r2SCAN+rVV10 run on In2GeTe (I-42d) (remark: may be too low, without LO-TO splitting) finished: maximum phonon frequency = 247 cm^-1
hybrid DFT (HSE06) run on Ba2CoF6 (I4/mmm) finished: electronic contribution to the dielectric constant = 2.46, refractive index n = 1.57, n_max − n_min = 0.011, sub-gap reflectivity R = 0.049, optical polarizability = 10.6 Å³ per formula unit
r2SCAN+rVV10 run on tetragonal Sr2OTe (P4/nmm), at 600 K finished: frequency at 50% cumulative lattice thermal conductivity for 100 nm grains = 64 cm^-1, frequency at 90% cumulative lattice thermal conductivity for 100 nm grains = 168 cm^-1
DFT (r2SCAN) run on monoclinic Na3SbO4 (P2/c) finished: ΔEf = -1.83 eV atom⁻¹; vs measured: Na3SbO4 (phase not stated): formation enthalpy -352 kcal/mol (298 K)
DFT (r2SCAN) run on orthorhombic CaPdF5 (Immm) (remark: has imaginary modes) finished: largest imaginary phonon frequency = -132 cm^-1, maximum phonon frequency = 669 cm^-1, maximum ωLO(Γ) = 669 cm^-1
r2SCAN+U run on Ca3MgMnO6 (R-3c), at 600 K finished: phonon frequency below which 50% of the heat is carried = 104 cm^-1, phonon frequency below which 90% of the heat is carried = 327 cm^-1
HSE06+SOC run on trigonal SrMg2Sb2 (P-3m1) finished: intrinsic S at 600 K = -208 uV/K, intrinsic S at 900 K = -188 uV/K
r2SCAN+SOC run on monoclinic Sr3La4O9 (Cc), holes finished: thermopower at 600 K for a doping level of 1e+18 cm⁻³ = 772 uV/K, thermopower at 600 K for a doping level of 1e+19 cm⁻³ = 573 uV/K, thermopower at 600 K for a doping level of 1e+20 cm⁻³ = 375 uV/K, thermopower at 600 K for a doping level of 1e+21 cm⁻³ = 180 uV/K
r2SCAN+SOC run on monoclinic RbTaO3 (C2/m), electrons (remark: The electrons are so heavy that they may hop rather than move in bands, which the calculation assumes) finished: thermopower at 900 K for a doping level of 1e+18 cm⁻³ = -723 uV/K, thermopower at 900 K for a doping level of 1e+19 cm⁻³ = -525 uV/K, thermopower at 900 K for a doping level of 1e+20 cm⁻³ = -325 uV/K, thermopower at 900 K for a doping level of 1e+21 cm⁻³ = -116 uV/K
DFT (r2SCAN) run on tetragonal Pr2Be2GeO7 (P-421m) finished: one-dimensional r.m.s. amplitude of vibration of praseodymium atoms at 0 K = 0.031 Å, one-dimensional r.m.s. amplitude of vibration of beryllium atoms at 0 K = 0.059 Å, one-dimensional r.m.s. amplitude of vibration of germanium atoms at 0 K = 0.033 Å, one-dimensional r.m.s. amplitude of vibration of oxygen atoms at 0 K = 0.054 Å
DFT (r2SCAN) run on cubic Zr3N4 finished: maximum longitudinal piezoelectric coefficient e33* = 0.99 C m⁻², effective d33 along the optimum direction = 5.0 pC/N, largest shear piezoelectric strain coefficient = 8.6 pC/N, magnitude of dh = 0.0 pC/N, maximum longitudinal piezoelectric voltage coefficient = 12.5 mV m/N, maximum k_t² = 0.8 %
r2SCAN+rVV10 run on rhombohedral Rb4La3CeSe8 (R-3m), at 300 K finished: a-axis lattice thermal conductivity of a single 100 nm grain = 2.8 W/(m K), lattice thermal conductivity along the b axis within a single 100 nm grain = 2.8 W/(m K), intragranular κ_lat along the c axis (grain size 100 nm) = 1.4 W/(m K)
DFT (r2SCAN) run on triclinic Sc4Zr3O12 (P1) (remark: signs depend on the cell's orientation) finished: electro-optic coefficient r22 = 0.41 pm/V, electro-optic coefficient r32 = -0.37 pm/V, electro-optic coefficient r11 = 0.31 pm/V, electro-optic coefficient r12 = -0.26 pm/V, electro-optic coefficient r33 = 0.18 pm/V, electro-optic coefficient r43 = -0.17 pm/V
DFT (r2SCAN) run on hexagonal YbCdSn (P-62m) finished: F_vib including zero-point energy at 50 K = 15 meV/atom, F_vib including zero-point energy at 100 K = 7 meV/atom, F_vib including zero-point energy at 200 K = -25 meV/atom, F_vib including zero-point energy at 298 K = -69 meV/atom, F_vib including zero-point energy at 600 K = -249 meV/atom, F_vib including zero-point energy at 1000 K = -548 meV/atom
DFT (r2SCAN) run on orthorhombic K2PbO3 (Cmc21) finished: one-dimensional r.m.s. amplitude of vibration of potassium atoms at 0 K = 0.062 Å, one-dimensional r.m.s. amplitude of vibration of lead atoms at 0 K = 0.033 Å, one-dimensional r.m.s. amplitude of vibration of oxygen atoms at 0 K = 0.067 Å
r2SCAN+rVV10 run on tetragonal ZnIn2Te4 (I-4), at 600 K finished: frequency at 50% cumulative lattice thermal conductivity for 100 nm grains = 32 cm^-1, frequency at 90% cumulative lattice thermal conductivity for 100 nm grains = 59 cm^-1
r2SCAN+rVV10 run on 1T-CoTe2 finished: mean vibrational wavenumber of the Co sublattice = 198 cm^-1, mean vibrational wavenumber of the Te sublattice = 115 cm^-1
r2SCAN+SOC run on monoclinic ordered In0.5Ga1.5O3 (Cm), electrons finished: thermopower at 900 K for a doping level of 1e+18 cm⁻³ = -461 uV/K, thermopower at 900 K for a doping level of 1e+19 cm⁻³ = -267 uV/K, thermopower at 900 K for a doping level of 1e+20 cm⁻³ = -104 uV/K
DFT (r2SCAN) run on orthorhombic CaLaPt2 (Amm2) finished: highest phonon energy ħω_max = 26 meV
DFT (r2SCAN) run on monoclinic TaNbO2N2 (C2/m), at 600 K finished: lattice thermal conductivity (kL) = 4.2 W/(m K), lattice thermal conductivity without isotope scattering = 4.2 W/(m K), lattice thermal conductivity κL for 100 nm grains = 3.3 W/(m K), phonon thermal diffusivity = 1.5 mm²/s, volumetric specific heat at constant volume = 2.80 MJ/(m³ K), heat-capacity-weighted relative anharmonic linewidth (% of phonon frequency) = 5.1
DFT (r2SCAN) run on CaCoN3 (C2/m) finished: calculated band gap Eg = 0.48 eV
DFT (r2SCAN) run on RbP4N7 (Pnma) finished: static relative permittivity = 8.2
r2SCAN+rVV10 run on α-TiNBr (Pmmn), at 300 K finished: Λ_median of heat-carrying phonons = 37 nm, median vg (heat carriers) = 3.3 km/s, median relaxation time of heat-carrying phonons = 13 ps
PBEsol+SOC run on tetragonal CaYPt2 (P4/mmm) finished: highest phonon energy ħω_max = 29 meV
r2SCAN+SOC run on tetragonal RbZn4P3 (P4/mmm) (remark: The undoped crystal's own electrons and holes change the coefficient by 10 μV/K or more up to 10¹⁹ per cm³ at 600 K and up to 10²⁰ at 900 K, and the second set's often at heavier doping and lower temperature too. Those values, of which some even have their sign reversed, hang on the gap, and on giving electrons and holes the same relaxation time. r2SCAN usually makes a gap too narrow. HSE06 gives these bands a gap of 0.96 eV) finished: undoped thermopower S at 300 K with relaxation time inversely proportional to the DOS = -787 uV/K, undoped thermopower S at 600 K with relaxation time inversely proportional to the DOS = -436 uV/K, undoped thermopower S at 900 K with relaxation time inversely proportional to the DOS = -306 uV/K
DFT (r2SCAN) run on Cd2Ge2AsP3 (C2) finished: constant-volume specific heat (Cv, 298 K) = 0.335 kJ/(kg K)
HSE06+SOC run on BaCa2Sb2 (P-3m1), holes finished: thermopower at 900 K for a doping level of 1e+18 cm⁻³ = 706 uV/K, thermopower at 900 K for a doping level of 1e+19 cm⁻³ = 508 uV/K, thermopower at 900 K for a doping level of 1e+20 cm⁻³ = 317 uV/K, thermopower at 900 K for a doping level of 1e+21 cm⁻³ = 155 uV/K
DFT (r2SCAN) run on CuGaGeS4 (I-4) finished: one-dimensional r.m.s. amplitude of vibration of copper atoms at 298 K = 0.116 Å, one-dimensional r.m.s. amplitude of vibration of gallium atoms at 298 K = 0.094 Å, one-dimensional r.m.s. amplitude of vibration of germanium atoms at 298 K = 0.085 Å, one-dimensional r.m.s. amplitude of vibration of sulfur atoms at 298 K = 0.094 Å
hybrid DFT (HSE06) run on monoclinic Ba(IO3)2·H2O (C2/c) finished: electronic contribution to the dielectric constant = 3.08, refractive index n = 1.75, n_max − n_min = 0.112, sub-gap reflectivity R = 0.075, optical polarizability = 17.6 Å³ per formula unit
HSE06+SOC run on rhombohedral ordered Sn0.5Ge0.5Te (R-3m) finished: ratio of a-axis electrical conductivity to relaxation time at 300 K without doping = 0.031 ×10¹⁸ per Ω m s, ratio of a-axis electrical conductivity to relaxation time at 600 K without doping = 0.80 ×10¹⁸ per Ω m s, ratio of a-axis electrical conductivity to relaxation time at 900 K without doping = 4.0 ×10¹⁸ per Ω m s, intrinsic σ/τ along c at 300 K = 0.024 ×10¹⁸ per Ω m s, intrinsic σ/τ along c at 600 K = 0.76 ×10¹⁸ per Ω m s, intrinsic σ/τ along c at 900 K = 4.0 ×10¹⁸ per Ω m s
DFT (r2SCAN) run on monoclinic KH2PO2 (C2/c) finished: constant-volume specific heat (Cv, 298 K) = 0.837 kJ/(kg K)
DFT (r2SCAN) run on rhombohedral MoTeO6 (R-3), at 300 K finished: lattice thermal conductivity (kL) = 21 W/(m K), lattice thermal conductivity without isotope scattering = 21 W/(m K), lattice thermal conductivity κL for 100 nm grains = 14 W/(m K), phonon thermal diffusivity = 8.2 mm²/s, volumetric specific heat at constant volume = 2.50 MJ/(m³ K), heat-capacity-weighted relative anharmonic linewidth (% of phonon frequency) = 1.8